Calculated properties

| crystal | space group | theory | formation energy [eV/atom] |
|---|---|---|---|
| W2MoB3 | Cmcm | r2SCAN+D4 | -0.46 |
| ordered Hg₀.₅Zn₀.₅I₂ | I4̄, #82 | r2SCAN meta-GGA | -0.54 |
| Ir6 Li1 Mn1 | Fm3̄m, #225 | r2SCAN meta-GGA | -0.11 |
| Cs2 Cu1 P1 | Cmcm, #63 | r2SCAN meta-GGA | -0.40 |